- rock-salt scandium antimonide in No. 225: r²SCAN theoretical energy band gap 0.00 eV
- Ba2YO6As in No. 38: HSE theoretical energy band gap 5.00 eV
- CrSi2P2Br2 in No. 8: r²SCAN theoretical minimum direct energy gap 0.47 eV
- CdPd2Te3 in P-3m1: r²SCAN+rVV10 mass density 8.10 g/cm^3, formation energy ΔEcp relative to the most competing phases 46 meV/atom, cohesive energy Ec 3.33 eV atom⁻¹, DOS at EF 0.17 per eV per atom
- NbMnBr6 in No. 148, double counting: following, kelvin: 600: PBEsol+DMFT at 600 K, paramagnetic DMFT band gap in the paramagnetic phase 0.0 eV, largest long-time local moment (z component, paramagnetic DMFT) 4.8 μB, largest equal-time local moment ⟨m_z²⟩^(1/2) from dynamical mean-field theory (DMFT) 4.84 μB
- Be2ZnN2 in No. 137: HSE volume per atom 8.4 A^3/atom
- Co3Na3Ge2O10 in No. 12: r²SCAN mass density 4.83 g/cm^3, formation energy ΔEcp relative to the most competing phases -1 meV/atom, cohesive energy Ec 4.68 eV atom⁻¹
- TaKN2 in No. 194: r²SCAN+rVV10 mass density 7.62 g/cm^3, formation energy ΔEcp relative to the most competing phases 58 meV/atom, cohesive energy Ec 5.79 eV atom⁻¹
- Ti2HfS6 in No. 162: r²SCAN+D4 mass density 4.18 g/cm^3, formation energy ΔEcp relative to the most competing phases 14 meV/atom
- Cu2K7F11 in No. 38: r²SCAN ΔHf -2.60 eV atom⁻¹
- Lu3Rb3Te2S4 in No. 164: PBEsol, quasi-harmonic to first order direction-averaged linear CTE at 300 K from PBEsol 15.6 ×10⁻⁶ K⁻¹, PBEsol mean coefficient of linear thermal expansion (CLTE) between 300 and 1000 K 16.0 ×10⁻⁶ K⁻¹, mode-averaged Grüneisen parameter at 300 K calculated with the PBEsol functional 1.36
- Cs2TeO3 in P321: HSE theoretical minimum direct energy gap 4.86 eV
- Re2AgO8 in No. 115: r²SCAN ΔHf -1.34 eV atom⁻¹
- Al2Se3 in Imm2: r²SCAN+rVV10 theoretical minimum direct energy gap 1.90 eV [lab value: Al2Se3 (defect wurtzite, P63mc): band gap = 3.1 eV (300 K)]
- TiMn2O5 in No. 2: r²SCAN+U (remark: the magnetic order is undecided) magnetic moment per atom 0.00 μB per atom
- BaZnC2O6 in No. 11: r²SCANh magnetic moment per atom 0.00 μB per atom
- NiHf6Si3 in No. 38: r²SCAN volume per atom 17.9 A^3/atom
- PdRb2O2 in No. 71: HSE theoretical minimum direct energy gap 3.28 eV
- InScO3 in No. 148: r²SCAN static relative permittivity 14.9
- Be3Ni3Si2B in No. 189: the learned potential PET-OMATPES, at its own relaxed structure and not DFT's V0 (MLIP-relaxed structure) 9.48 A^3/atom, formation energy ΔEf with structures relaxed and evaluated by a machine-learned interatomic potential -0.227 eV atom⁻¹, machine-learned force field energy above the hull of competing phases at MLFF-optimised geometries 160 meV/atom
- TlK in No. 194: r²SCAN volume per atom 39.1 A^3/atom
- tungsten ditelluride in No. 12: r²SCAN+rVV10 magnetic moment per atom 0.00 μB per atom
- Cu2Ni7Ca3 in No. 166: r²SCAN volume per atom 14.4 A^3/atom
- HfCuKS3 in No. 63: r²SCAN ΔHf -1.49 eV atom⁻¹
- Zn(HSeO3)2·2H2O in No. 14: r²SCAN+rVV10 mass density 3.43 g/cm^3, formation energy ΔEcp relative to the most competing phases 26 meV/atom, cohesive energy Ec 3.63 eV atom⁻¹ [lab value: density = 3.271 g/cm³ (calculated from lattice parameters, X-ray)]
- cubic double perovskite BiLuBa2O6: r²SCAN+rVV10 formation energy ΔEcp relative to the most competing phases -116 meV/atom
- elpasolite Rb2NaAlF6 in Fm-3m: DD-RSH-CAM with spin-orbit coupling theoretical energy band gap 14.00 eV
- barium metaphosphate in No. 7: r²SCAN ΔHf -2.71 eV atom⁻¹
- MgSr2BaSi2O8 in No. 164: HSE magnetic moment per atom 0.00 μB per atom
- SnFeAg2Se4 in No. 121: r²SCAN ΔHf -0.31 eV atom⁻¹ [lab value: SnFeAg2Se4 (phase not stated): formation enthalpy = -252.4 kJ/mol (298 K, EMF of galvanic cells)]
- thallium oxyfluoride in No. 70: HSE theoretical minimum direct energy gap 0.68 eV
- Eu(OH)2·H2O in No. 26: GGA-PBE magnetic moment per atom 0.87 μB per atom